Computed values

Compound	Space group	System	Theory	Remark	Gallium-69 contact hyperfine constant [MHz]	Ga-69 dipolar hyperfine constant A_dip (A∥ = A_iso + 2A_dip) [MHz]
wurtzite GaN	P63mc	interstitial Ti, charge +3, spin 1/2, about Cs symmetry, nucleus: Ga with 4 N at 1.94 to 2.00 Å, 3.64 Å from the atom with the most spin, mean of 2 alike	DFT-HSE06	the isotropic part lacks core polarization	10.4	0.91